Calculations on the (11-20) surface of FeCo2Ni (R3m) (6.2 Å film) with DFT-r2SCAN yield a surface energy γ of 2.5 J/m². Calculations on the (001) facet of orthorhombic Ge2 Ni1 Sr1 (Cmcm, No. 63) (4.2 Å film) with DFT-PBEsol yield a surface energy γ of 1.0 J/m². With MACE-MPA-0 (machine-learned potential), we obtain for the (100) surface of Y5SbBi4 (I4/m) (9.8 Å film) a surface energy γ of 0.7 J/m². With PET-MAD-S 1.6 (machine-learned potential), we obtain for the (001) facet of tetragonal Al3 Mo5 (I4/mcm, No. 140) (8.8 Å film) a surface energy γ of 2.6 J/m². Calculations on the (001) surface of ZrNbSb (I4/mmm) (22.3 Å film) with DFT-r2SCAN yield a surface energy γ of 1.0 J/m². Calculations on the (010) surface of Y6BiSe5 (C2/m) (6.1 Å film) with DFT (LDA) (remark: doubtful: it includes the strain energy of another functional's geometry) yield a surface energy γ of 1.1 J/m². With HSEsol, we obtain for the (100) facet of orthorhombic Ga5 N2 P3 (Imm2, No. 44) (7.1 Å film) (remark: doubtful: it includes the strain energy of another functional's geometry) a surface energy γ of 0.8 J/m². Calculations on the (100) surface of Sr2CdO3 (Immm) (10.6 Å film) with rVV10 (remark: doubtful: it includes the strain energy of another functional's geometry) yield a surface energy γ of 1.4 J/m². Calculations on the (110) facet of cubic Ru1 Ti1 V2 (F-43m, No. 216) (4.2 Å film) with DFT-HSE06 (remark: doubtful: it includes the strain energy of another functional's geometry) yield a surface energy γ of 2.5 J/m². Calculations on the (110) facet of tetragonal Ge1 Mg4 Rh5 (P4/mmm, No. 123) (6.5 Å film) with PET-OMAD-S (machine-learned potential) yield a surface energy γ of 1.6 J/m². With DFT-HSE06, we obtain for the (010) facet of monoclinic H1 Lu1 O1 Se1 (P21/m, No. 11) (7.8 Å film) a surface energy γ of 0.6 J/m². Calculations on the (11-20) facet of rhombohedral Mg2 Pb2 S5 Sn1 (R3m, No. 160) (5.9 Å film) with r2SCAN+rVV10+SOC (remark: doubtful: it includes the strain energy of another functional's geometry) yield a surface energy γ of 0.7 J/m². With DFT-PBEsol, we obtain for the (001) facet of orthorhombic Pt2 W1 (Cmcm, No. 63) (11.3 Å film) a surface energy γ of 2.3 J/m². Calculations on the (001) facet of pyrite PdN2 (Pa-3, No. 205) (7.3 Å film) with HISS (remark: doubtful: it includes the strain energy of another functional's geometry) yield a surface energy γ of -2.1 J/m². With DFT-PBEsol, we obtain for the (100) facet of monoclinic Cr1 La1 N4 Y1 (P21/m, No. 11) (10.5 Å film) a surface energy γ of 1.2 J/m². With HISS, we obtain for the (001) facet of orthorhombic N2 W1 Y1 (Pnma, No. 62) (10.4 Å film) (remark: doubtful: it includes the strain energy of another functional's geometry) a surface energy γ of 2.6 J/m². Calculations on the (001) facet of orthorhombic Au3 Pd4 (Immm, No. 71) (9.9 Å film) with DFT-r2SCAN yield a surface energy γ of 1.6 J/m². Calculations on the (100) facet of tetragonal Ca1 Fe1 Ge2 Mn1 (I-4m2, No. 119) (3.9 Å film) with HSE12s (remark: doubtful: it includes the strain energy of another functional's geometry) yield a surface energy γ of 1.1 J/m². Calculations on the (0001) facet of hexagonal Mg3 Sc3 Y1 (P63/m, No. 176) (7.8 Å film) with r2SCAN+D3(BJ)-ATM yield a surface energy γ of 1.2 J/m². Calculations on the (101) surface of Ba2Sr2Zn (I4/mmm) (12.1 Å film) with SOGGA (remark: doubtful: it includes the strain energy of another functional's geometry) yield a surface energy γ of 0.5 J/m². With DFT (LDA), we obtain for the (010) facet of monoclinic Hf2 Ni1 P1 (P21/m, No. 11) (3.6 Å film) (remark: doubtful: it includes the strain energy of another functional's geometry) a surface energy γ of 2.7 J/m². Calculations on the (110) surface of Hf2Pt2AlSb (I-42d) (4.4 Å film) with HISS+SOC (remark: doubtful: it includes the strain energy of another functional's geometry) yield a surface energy γ of 2.0 J/m². With DFT-r2SCAN, we obtain for the (010) surface of Ta2MoN3 (Pmc21) (8.9 Å film) a surface energy γ of 3.0 J/m². Calculations on the (110) facet of tetragonal Te1 Zr3 (P4/mmm, No. 123) (10.5 Å film) with SCAN+rVV10 (remark: doubtful: it includes the strain energy of another functional's geometry) yield a surface energy γ of 1.5 J/m².